| Compound | Case | Theory | Shortest bond from adsorbate Ir to surface Ir [Å] | Shortest bond from adsorbate C to surface Ir [Å] | Longest Ir-C bond length within the adsorbate [Å] | Longest C-C bond length within the adsorbate [Å] |
|---|---|---|---|---|---|---|
| Ir(cod)Cp adsorbed on Ir(211) precovered with 1.6 (Cp) per nm² | 1.82 nm² cell, cod: 1,5-cyclooctadiene | rev-vdW-DF2 | 2.66 | 2.12 | 2.22 | 1.55 |